Simulation summary

At the r2SCAN level, CrCo$_{2}$Ni$_{9}$ (P4/mmm) shows a 3d-projected electron count per Cr site in the occupied bands of 5.2, an occupied Cr 3d band center relative to the Fermi level of -1.96 eV, a 3d-projected electron count per Co site in the occupied bands of 7.7, an occupied Co 3d band center relative to the Fermi level of -3.09 eV, a 3d-projected electron count per Ni site in the occupied bands of 8.8 and an occupied Ni 3d band center relative to the Fermi level of -2.41 eV.